Simulation summary

At the B2GP-PLYP-D3(BJ)//ωB97X-D3(BJ) level, gaseous MoF4(NH2)⁻ (triplet, anion of: amidotetrafluoromolybdenum) (remark: the singlet is spin-contaminated, so the true gap is probably about twice this) shows an electronic energy of the singlet relative to the triplet of 0.36 eV.